First-principles data

## IrO2 in P42/mnm, tetragonal, Si atom occupying an Ir lattice site (Si_{Ir}), rich limits set by the pure elements or spontaneous vacancies, ignoring other compounds
PBEsol on r2SCAN geometries results
remark: not checked against measurements
Si impurity formation energy in the Ir-rich limit, referenced to bulk Si: -4.68 eV
Si impurity formation energy in the O-rich limit, referenced to bulk Si: -7.33 eV

## intermediate that forms as HBr cleaves the Al–N bond of an aqueous Al(OH)2(H2O)-NH2 cluster representing AlN, 3 further explicit waters, etchant at 1 mol/L, its parts already together, a path on which the metal first binds the new group; at this point: with the bond whole and a new group other than water on the metal
ωB97M-V/SMD//B3LYP-D4 results
Al-N WBO (bond to leaving group): 0.40
IAO charge on the central Al atom: 1.38 e
IAO charge on the leaving N: -0.82 e
Al–Br Wiberg index for the newly created bond: 0.53

## Ru(0001) surface with a 1/4 ML p(2×2) oxygen adlayer in hcp hollow sites, C atom (bonded to 2 H, N and C; one of 2 alike) of intact adsorbed HNEt2, coverage 0.99 per nm²
r2SCAN+rVV10 results
shortest C–H bond: 1.09 angstrom
largest bonded C–H distance: 1.10 angstrom
bond length d(C-N): 1.49 angstrom
bond distance R(C–C): 1.51 angstrom
height relative to the topmost heavy atom of the surface before adsorption: 2.0 angstrom

## H2F3⁻ attack on a Si(CH3)2(NH2)-NHSiH3 cluster representing SiCN with Si–N bond rupture in aqueous medium, 3 further explicit waters, etchant at 1 mol/L, associative path
LC-ωPBE-D3(BJ)/SMD//B3LYP-D4 results
remark: this method missed its lab check; the change with temperature is unreliable; probably overstates the barrier, as another protonated group would leave first; ωB97M-V's Si-N barriers are far below those from measured etch rates
log10 of the pseudo-first-order Eyring rate constant per bond in s⁻¹ at 80 °C and 1 mol/L etchant: 6.7

## low-cristobalite SiO2(101) with 4.9 single silanol groups per square nanometre, reaction O-Co(EtCp)* + H2O → O-Co(OH)* + EtCpH (co-reactant's ligand exchange; following O-H* + Co(EtCp)2 → O-Co(EtCp)* + EtCpH; the grafted Co is bonded to one O and one OH of the surface), 1.63 nm² cell
ωB97M-V//r2SCAN+rVV10 results
remark: r2SCAN+rVV10 missed its lab check on barriers; a spin crossing wasn't calculated
ΔETS with reactants at infinite separation as reference: 0.42 eV
reverse barrier from the adsorbed products: 0.66 eV

## zinc blende Zn0.67Mg0.33O with Se on 2.08% of the anion sites, stress-free, one quasi-random Zn32Mg16O47Se cell
r2SCAN meta-GGA results
remark: not checked against measurements
unit-cell parameter a: 4.575 angstrom

## H-free a-SiO_xC_y with 9 at.% C (cell composition Si42C10O64), reaction Si-C + HBr → Si-Br + H-C of one molecule with one Si-C bond, at one 1.97 Å bond picked for a low transition state, with the attacked Si bonded to 2 O and 2 C, and the leaving C to 4 Si at angles of 84°, 104° and 129° to the bond
r2SCAN+rVV10 results
remark: not checked against measurements; the glass is a bond-switching model
insertion energy of the intact molecule from the gas phase to a site beside the bond in the empty glass: -0.27 eV

## amorphous Ga-Zn mixed oxide with a molar Ga-to-Zn ratio of 1:1, O atom (neighbours Ga at 1.93 Å (which has 4 O), Zn at 1.94 Å (4 O), Ga at 2.00 Å (3 O), Zn at 2.07 Å (4 O); 1.7 Å from the defect) at an O vacancy (charge 0; the missing O was bonded to 2 Ga and 1 Zn; nearest metals Ga at 1.4 Å, Zn at 1.8 Å, Ga at 2.0 Å, Zn at 3.1 Å and Zn at 3.2 Å)
HSE06 on r2SCAN geometries results
remark: such values missed their lab check; a learned potential made the glass
NQCC C_Q for ¹⁷O: -1.39 MHz
asymmetry parameter of the nuclear quadrupole interaction: 0.77

## diamond cubic Si, substitutional Pt adjacent to substitutional In (Pt_{Si}–In_{Si}), in its lowest form at each charge
HSE06 hybrid DFT results
change in defect formation energy at -1.5% volumetric strain under hydrostatic deformation, charge state 0: 95 meV
change in defect formation energy at +1.5% volumetric strain under hydrostatic deformation, charge state 0: -94 meV
formation energy relative to the unstrained crystal at -2% biaxial strain in the (001) plane, most stable orientation, defect charge 0: 46 meV
formation energy relative to the unstrained crystal at +2% biaxial strain in the (001) plane, most stable orientation, defect charge 0: -254 meV
change in defect formation energy at -1% strain under uniaxial stress along [110] for charge state 0, most favorable orientation: -3 meV
change in defect formation energy at +1% strain under uniaxial stress along [110] for charge state 0, most favorable orientation: -112 meV

## ScAl in Pm-3m, cubic, Cl at a vacancy of Al near Al on Sc's site
GGA-PBEsol results
remark: not checked against measurements; may depend on the cell's size
E_f − E_f(Cl_Sc): -0.20 eV

## Cu substituting for Ti at the Σ3 (112)[1-10] symmetric tilt grain boundary in rock-salt TiN, substituting on the most open Ti site, one solute atom per 0.88 nm²
r2SCAN meta-GGA results
remark: not checked against measurements
segregation energy relative to a substitutional site in bulk TiN (negative = favorable segregation): 0.01 eV

## wurtzite AlN in P63mc, hexagonal, Al vacancy adjacent to a Ga atom occupying an Al lattice site (V_{Al}–Ga_{Al}), charge -1, spin 1, about C1 symmetry, nucleus: Al with 4 N at 1.87 to 1.89 Å, 1.87 Å from the atom with the most spin
PBEsol on HSE06 geometries results
remark: the isotropic part lacks core polarization
²⁷Al Fermi contact coupling A_iso: -11.0 MHz
axial part b of the aluminum-27 hyperfine interaction (A∥ = A_iso + 2b): 0.43 MHz

## MgO in Fm-3m, Nb on Mg's site, charge +1, spin 1, about D4h symmetry, nucleus: O with 1 Nb at 2.11 Å and 5 Mg at 2.12 to 2.15 Å, 2.11 Å from the atom with the most spin, mean of 4 alike
DD-PBE0 on HSE06 geometries results
isotropic ¹⁷O HFCC: 0.00 MHz
¹⁷O anisotropic HFCC A_aniso (A∥ = A_iso + 2A_aniso): -3.70 MHz
nuclear quadrupole coupling constant of ¹⁷O: 1.12 MHz
site spin magnetisation (Voronoi-cell integration): 0.057 electrons

## ordered Hf0.5Zr0.5O2 in Pc, monoclinic, O vacancy adjacent to a Ga atom occupying a Hf lattice site (V_{O}–Ga_{Hf}), polar orthorhombic phase, Hf and Zr in alternate (001) planes, charge +2, spin 1/2, on the O site with 2 Hf and 1 Zr at a mean 2.11 Å, about C1 symmetry, nucleus: O with 1 Hf at 2.07 Å, 2 Zr at 2.07 to 2.19 Å and 1 Ga at 2.37 Å, 2.71 Å from the atom with the most spin
HSE06 hybrid DFT results
smallest-magnitude principal value of the ¹⁷O hyperfine tensor: -2.51 MHz
principal component of A(¹⁷O) with the second-largest magnitude: -2.59 MHz
¹⁷O HFC principal value Aii (greatest in magnitude): -20.6 MHz
core-polarisation term of the isotropic ¹⁷O HFCC: 4.75 MHz

## amorphous In-Zn mixed oxide with a molar In-to-Zn ratio of 1:5, Zn atom (bonded to 4 O; 3.35 Å from the defect) at interstitial H (charge -1; as H on metal; nearest metals Zn at 1.6 Å, Zn at 1.9 Å, Zn at 2.1 Å, Zn at 3.0 Å and Zn at 3.1 Å)
LAK on r2SCAN geometries results
remark: such values missed their lab check; a learned potential made the glass; usually not the lowest form at this charge
nuclear quadrupole coupling constant C_Q of ⁶⁷Zn: -20.3 MHz

## Si0.5Ge0.5(100)-(2×1) with one H on each dimer atom, then O added at 13.1 per nm², recoil ejection of SiO from the surface, kick along the outward normal to the group SiO as a whole with ligands that it shared with its neighbours, which has 3 Si-O and 1 O-Si bonds to the surface and whose Si lies 4.83 Å below the highest atom, 1.22 nm² cell at 0 K, one trajectory after a recoil of 22.4 eV
r2SCAN molecular dynamics results
z(224.56 fs) − z(0) for SiO: 6.51 angstrom

## shorted metal-ferroelectric-metal structure of Pca2_1 HfO2(001) with W(110) as top and bottom electrodes, 8 cation planes thick, bcc W strained to fit the film, abrupt single-domain model, polarization counted from cubic fluorite, with 1/2 O added for each outermost cation at its top interface, polarized toward the top interface, planes counted from the interface that the polarization points away from
r2SCAN+rVV10 results
remark: not checked against measurements
local density of states at the Fermi energy in cation plane 7: 0.0066 per eV per cation
local density of states at the Fermi energy in cation plane 8: 0.13 per eV per cation

## monoclinic β polymorph of Ga2O3 (C2/m) with Ga-site P doping (site fraction 4.17%, dopant density 1.6×10²¹/cm³), periodic array of neutral dopants, site beside 4 O, at the undoped r2SCAN lattice, site symmetry m, no spin-orbit coupling
HSE06 on r2SCAN geometries results
remark: not checked against measurements; another form is close in energy, and other methods may prefer it
computed gap between occupied and unoccupied bands of the doped supercell at the sampled k-points: 1.712 eV

## anatase TiO2 in I41/amd, tetragonal, N atom occupying an O lattice site adjacent to an Al atom occupying a Ti lattice site (N_{O}–Al_{Ti}), charge +4, C1 symmetry, local vibrational mode: the highest of 4
PBEsol at r2SCAN's lattice results
remark: its lab check passed, but had no case like this; the structure may be metastable in r2SCAN
ω_harm: 1300 cm^-1

## CH3CH2OH* → CH2CH2OH* + H* on Ir(111) with 1.9 hfac ligands per nm² preadsorbed, 1.61 nm² cell, hfac: hexafluoroacetylacetonate
RPBE//rev-vdW-DF2 results
remark: not checked against measurements
reaction energy with each species adsorbed separately: 0.62 eV

## Zn ad-cluster of 6 atoms on Mo(110), unreacted with the surface
GGA-PBEsol results
remark: the same calculation in r2SCAN+rVV10 missed its lab check
energy change on going from the flat-lying to the heaped or upright form: 0.95 eV

## homogeneous gas-phase protolytic reaction between Ti(OH)3I and H2O producing Ti(OH)4 and HI
r2SCAN-D4//ωB97X-D3(BJ) results
remark: the same calculation in ωB97M-V missed its lab check on activation energies; the saddle lies below the separated products
enthalpy barrier at 298 K with respect to the free reactants on the singlet potential energy surface: -1.6 kJ/mol

## hydrogenated amorphous silicon carbonitride (a-SiCN:H, 21 at.% H, Si46N32C26H28 cell), reaction Si-N + HCl → Si-Cl + H-N of one molecule with one Si-N bond, at one 1.79 Å bond picked for a low product, with the attacked Si bonded to 1 H and 3 N, and the leaving N to 3 Si at angles of 89° and 120° to the bond
transition-state theory on r2SCAN+rVV10 results
remark: not checked against measurements; the glass is a bond-switching model; this glass's gap and easiest reactions may be those of defects; the highest of 2 saddles; no tunnelling or back reaction
decadic logarithm of the rate coefficient in s⁻¹ for a molecule in the site neighbouring the bond at 400 °C: 3.3
log10 of the number of reactions per bond per second at 400 °C when equilibrated with the gas at 1 bar: 0.3
decadic logarithm of the rate coefficient in s⁻¹ for a molecule in the site neighbouring the bond at 900 °C: 7.2
log10 of the number of reactions per bond per second at 900 °C when equilibrated with the gas at 1 bar: 2.6

## Al(CH3)3(a) + RhCl(CO)2(a) → Al(CH3)3Cl(a) + Rh(CO)2(a) on a Rh(100) surface
r2SCAN+rVV10//rev-vdW-DF2 results
remark: this method puts whole depositions too far uphill
reaction energy with each species adsorbed separately: 1.23 eV

## YAl3N4 in Cm, monoclinic, Rh atom occupying an Y lattice site (Rh_{Y}), an ordered alloy, in the growth that favours it most, with chemical potentials relative to the elements of -0.1 eV for Rh and -2.89 eV for Y
r2SCAN with HSE06 band edges results
remark: the host itself is unstable; the chemical potentials are unsure; an unsure finite-size correction; not checked against measurements
defect formation energy ΔHD,q (q = +4, EF = EV): -0.33 eV
defect formation energy ΔHD,q (q = +3, EF = EV): -1.04 eV
defect formation energy ΔHD,q (q = -3, EF = EV): 11.72 eV

## 4H-SiC in P63mc, hexagonal, P atom occupying a Si lattice site adjacent to C on the Si site (P_{Si}–C_{Si}), 4H polytype, charge 0, spin 1/2, on the quasi-cubic site of Si and the quasi-cubic site of Si, about C1 symmetry, nucleus: Si with 4 C at 1.88 to 1.89 Å, 2.67 Å from the atom with the most spin
DD-PBE0 on HSE06 geometries results
remark: this charge is never the stable one; the isotropic part lacks core polarization
²⁹Si isotropic hf coupling (Axx + Ayy + Azz)/3: -64.6 MHz
²⁹Si anisotropic hyperfine parameter b (with A∥ = a + 2b): -3.19 MHz

## YAG (Y3Al5O12) in Ia-3d, interstitial K
HSE06 hybrid DFT results
remark: a lower state may be missing; a further charge may be stable; this method missed its lab check
highest stable charge q: 1 e
lower end of the stable charge-state range: 0.00 e

## the transition state of the gas-phase ligand exchange MoOF4 + SiH2I2 → MoOF3I + SiH2FI, singlet path
ωB97X-D3(BJ) results
length of the developing silicon–fluorine bond: 2.12 angstrom
Mayer bond order of the forming Si-F bond: 0.29

## amorphous In-Ga-Zn oxide (In:Ga:Zn = 1:1:2), Zn atom (bonded to 4 O; 3.60 Å from the defect) at interstitial H (charge +1; as a hydroxyl; nearest metals Zn at 2.4 Å, Zn at 2.6 Å, Ga at 2.6 Å, In at 2.8 Å and Ga at 2.8 Å)
r2SCAN meta-GGA results
remark: such values missed their lab check; a learned potential made the glass
nuclear quadrupole coupling constant C_Q of ⁶⁷Zn: 22.8 MHz
asymmetry parameter of the nuclear quadrupole interaction: 0.77

## the gas-phase oxidative addition Rh(acac)(CO) + PH3 → RhH(acac)(PH2)(CO), acac: acetylacetonate
ωB97X-D3(BJ) results
remark: the bond is only partly broken in the product
ΔrS(298 K, 1 bar): -150.6 J/(mol K)
ΔZPVE from reactants to products: 6.9 kJ/mol

## zinc-blende GaAs in F-43m, interstitial He, in the lowest form on its migration path
GGA-PBEsol results
remark: the same calculation in r2SCAN missed its lab check
relaxation volume ΔV_rel of the 0 charge state: 4.1 Å3

## gaseous VEt4, name: tetraethylvanadium
binary-encounter-Bethe (BEB) theory on G0W0 levels//ωB97X-D3(BJ) results
remark: not checked against measurements
total electron-impact ionization cross section at 50 eV: 28.9 Å²
total electron-impact ionization cross section at 70 eV: 30.3 Å²
total electron-impact ionization cross section at 100 eV: 29.3 Å²
total electron-impact ionization cross section at 200 eV: 23.0 Å²
total electron-impact ionization cross section at 500 eV: 13.4 Å²
total electron-impact ionization cross section at 1000 eV: 8.13 Å²